Simulation summary

SrCa2YTe4 (space group P2/m) by DFT (r2SCAN) => volume 33 Å³/atom
Ga$_{4}$Rh$_{2}$Zr$_{3}$ (space group P$\bar{6}$, no. 174) by r2SCAN+SOC => volume 17 Å³/atom
GeSe$_{2}$ (space group Fdd2, no. 43) by PET-OMat-S+D3(BJ) (machine-learned potential) => volume 29 Å³/atom
C$_{10}$H$_{8}$P$_{3}$O$_{6}$V (space group C2, no. 5) by r2SCAN+D3(BJ) => volume 12 Å³/atom
NiPt$_{4}$RuSi$_{4}$ (space group Amm2, no. 38), ε_[100] = +0.5%, uniaxial by DFT-PBEsol => volume 14 Å³/atom
Cu$_{7}$Rh (space group P$\bar{6}$m2, no. 187), pressure: 5 GPa by DFT (r2SCAN) => volume 13 Å³/atom
Sr$_{4}$As$_{2}$ClBr (space group P$\bar{1}$, no. 2), pressure: 3 GPa by DFT (r2SCAN) => volume 29 Å³/atom
AgCa$_{2}$LiCl$_{6}$ (space group R3, no. 146), pressure: 2 GPa by vdW-DF => volume 25 Å³/atom